Ag2TcF6 (No. 136)
functional: HSE
calculated bandgap energy: 3.77 eV

Rb2Mo(IO3)6 (R-3)
functional: r²SCAN
Rb 4p electron count per atom (filled states): 6.0
occupied Rb 4p band center relative to the valence band maximum: -9.92 eV
Mo 4d electron count per atom (filled states): 3.7
occupied Mo 4d band center relative to the valence band maximum: -3.74 eV
I 5p electron count per atom (filled states): 2.1
occupied I 5p band center relative to the valence band maximum: -6.67 eV

BaMg5Ga3 (No. 63)
functional: r²SCAN
electronic DOS at the Fermi energy: 0.39 per eV per atom

KCu2H3 (Cmcm)
functional: r²SCAN
electron DOS effective mass: 0.72 m₀
conduction band effective density of states Nc at room temperature: 1.5e+19 cm^-3
spacing of the two lowest CBs: 0.00 eV
hole effective mass: 1.2 m₀
density of states effective mass of holes: 7.3 m₀
effective DOS Nv (T = 300 K): 4.9e+20 cm^-3

K2NaCeF8 (No. 119)
functional: r²SCAN
saturation magnetization: 0.060 T
DOS spin polarization at EF: -100 %

TlCoF5 (C2/c)
functional: r2SCAN+U
electron DOS effective mass: 0.58 m₀
conduction band effective density of states Nc at room temperature: 1.1e+19 cm^-3
energy of the next same-spin conduction band above the lowest conduction band: 1.16 eV
density of states effective mass of holes: 22 m₀
effective DOS Nv (T = 300 K): 2.6e+21 cm^-3
energy offset ΔE to the next same-spin valence band: 0.00 eV

ScTiAu4 (No. 123)
functional: r²SCAN
average atomic basin volume of scandium from Bader analysis: 10.1 Å³
average atomic basin volume of titanium from Bader analysis: 10.2 Å³
average atomic basin volume of gold from Bader analysis: 21.3 Å³

B2 NdMg
functional: r²SCAN
average net Bader charge per Nd atom: 0.59 e
average net Bader charge per Mg atom: -0.59 e

LaNiRhP2 (P4/nmm)
functional: r²SCAN
Fermi-level DOS projected onto La 5d orbitals (per eV per La atom): 0.21
Fermi-level DOS projected onto La 4f orbitals (per eV per La atom): 0.045
Fermi-level DOS projected onto Ni 3d orbitals (per eV per Ni atom): 0.16
Fermi-level DOS projected onto Rh 4d orbitals (per eV per Rh atom): 0.63
Fermi-level DOS projected onto P 3p orbitals (per eV per P atom): 0.15

TaNiPd2 (No. 59)
functional: r²SCAN
intensity reflection coefficient at 450 nm: 55 %
intensity reflection coefficient at 550 nm: 56 %
intensity reflection coefficient at 633 nm: 57 %
intensity reflection coefficient at 650 nm: 57 %

SrLaAsSe (No. 160)
functional: r2SCAN+rVV10
electron band mass: 0.37 m₀

Ir2TaSi (No. 63)
functional: r²SCAN
mean atomic volume: 14.7 Å³ per atom